| Formula | Space group | Method | Remark | Result | observed |
|---|---|---|---|---|---|
| Zn₃Mn₉O₁₆ | P4̄m2 | DFT-r2SCAN | the magnetic order is undecided | largest atomic magnetic moment 3.91 μ_B; J_s 0.19 T; FM stabilisation energy against the most favourable competing order -73 meV per magnetic atom | - |
| Ba5Co4MnO14 | P21 | r2SCAN+U | the magnetic order is undecided | largest atomic magnetic moment 2.89 μ_B; J_s 0.25 T; FM stabilisation energy against the most favourable competing order -11 meV per magnetic atom | - |
| La₇InAl₇HfO₂₄ | Cm | r2SCANh | - | largest atomic magnetic moment 0.27 μ_B; J_s 0.00 T; FM stabilisation energy against the most favourable competing order -3 meV per magnetic atom | - |
| MoF₃ | R3̄c | r2SCAN+rVV10 | - | largest atomic magnetic moment 1.68 μ_B; J_s 0.00 T; FM stabilisation energy against the most favourable competing order -32 meV per magnetic atom | ordered moment = 3 μB (distorted ReO3 type, for Mo) |
| CoMnO3 | R-3 | r2SCAN+U | - | largest atomic magnetic moment 2.58 μ_B; J_s 0.00 T; FM stabilisation energy against the most favourable competing order -52 meV per magnetic atom | saturation magnetisation = 0.161 T (ilmenite, 298 K) |
| CuGa₁₅Si₁₆O₄₈ | Cm | DFT-r2SCAN | - | largest atomic magnetic moment 0.74 μ_B; J_s 0.03 T | - |
| FeCoGe₄ | I422 | DFT-r2SCAN | - | largest atomic magnetic moment 2.04 μ_B; J_s 0.35 T; magnitude of the spin polarization at the Fermi level 17 % | - |
| NiZrO₃ | R3̄ | r2SCAN+U | - | largest atomic magnetic moment 1.71 μ_B; J_s 0.00 T; FM stabilisation energy against the most favourable competing order -2 meV per magnetic atom | - |
| BaMnRuP₂ | P4/nmm | DFT-r2SCAN | - | largest atomic magnetic moment 3.69 μ_B; J_s 0.00 T; magnitude of the spin polarization at the Fermi level 0.00 %; FM stabilisation energy against the most favourable competing order -483 meV per magnetic atom | - |
| YFeB2 | Pnma | DFT-r2SCAN | - | largest atomic magnetic moment 2.03 μ_B; J_s 0.00 T; magnitude of the spin polarization at the Fermi level 0.00 %; FM stabilisation energy against the most favourable competing order -37 meV per magnetic atom | - |
| VSb₇As₂₄Te₄₈ | Cm | r2SCAN+rVV10 | the magnetic order is undecided | largest atomic magnetic moment 2.13 μ_B; J_s 0.01 T; FM stabilisation energy against the most favourable competing order 0.0 meV per magnetic atom | - |
| Sr₂₄Ca₇NiO₃₂ | R3m | PBE0 | the magnetic order is undecided | largest atomic magnetic moment 1.59 μ_B; J_s 0.02 T | - |
| CrTiSbO₆ | P4₂nm | DFT-HSE06 | - | largest atomic magnetic moment 2.45 μ_B; J_s 0.00 T; FM stabilisation energy against the most favourable competing order -3 meV per magnetic atom | - |
| Ba₈CrRh₇F₄₀ | P1̄ | HSEsol | the magnetic order is undecided | largest atomic magnetic moment 2.37 μ_B; J_s 0.04 T | - |
| Fe₄Al₃ | I4/mmm | DFT-r2SCAN | - | largest atomic magnetic moment 2.63 μ_B; J_s 0.00 T; magnitude of the spin polarization at the Fermi level 0.00 %; FM stabilisation energy against the most favourable competing order -12 meV per magnetic atom | - |
| BaCrN₂ | P4/nmm | DFT-r2SCAN | the magnetic order is undecided | largest atomic magnetic moment 1.64 μ_B; J_s 0.39 T; magnitude of the spin polarization at the Fermi level 100 %; FM stabilisation energy against the most favourable competing order -0.2 meV per magnetic atom | - |